First-principles data

formula; space group; theory; remark; result
lithium gold bromide (Li₃AuBr₄); I4/mmm; PBE+D3; -; density of states N(E) averaged over approximately E_F ± 0.2 eV 0.087 states/eV per atom
ordered Ta₀.₅Nb₀.₅C; Imm2; DFT (LDA); doubtful: it includes the strain energy of another functional's geometry; energy per atom referenced to the P6̄m2 atomic arrangement -0.483 meV atom⁻¹